B3LYP-D4/C-PCM with 12 explicit outer waters gives aqueous [Pb(NH3)6]²⁺ (pentagonal pyramidal, singlet) (remark: a species often fell apart among outer waters) a dav(Pb–N_ammine) of 2.711 angstrom, a H-bond count with outer waters (solute as donor) of 4 and a number of solute–outer water hydrogen bonds with the solute as acceptor of 0.00.